DFT results

According to r2SCAN+rVV10, MoW2Te4Se2 (#156) has an electrons per atom (filled shells, W 5d) of 5.1, a band centre from the valence band top (filled shells, W 5d) of -2.90 eV, an electrons per atom (filled shells, Mo 4d) of 5.5, a band centre from the valence band top (filled shells, Mo 4d) of -2.37 eV, an electrons per atom (filled shells, Te 5s) of 1.8 and a band centre from the valence band top (filled shells, Te 5s) of -11.39 eV.
At the r2SCAN+rVV10 level, PaSm2Rb2Te6 (#12) shows an electrons per atom (filled shells, Te 5s) of 1.7, a band centre from the valence band top (filled shells, Te 5s) of -10.76 eV, an electrons per atom (filled shells, Te 5p) of 4.6 and a band centre from the valence band top (filled shells, Te 5p) of -2.37 eV.